Computed values

Sb4As2Se3 (P-3m1) | HSE06+D3 | net moment: 0.00 μB/atom
Rb24La7TiSb16O48 (C2/m) | r2SCAN (remark: the magnetic order is undecided) | net moment: 0.01 μB/atom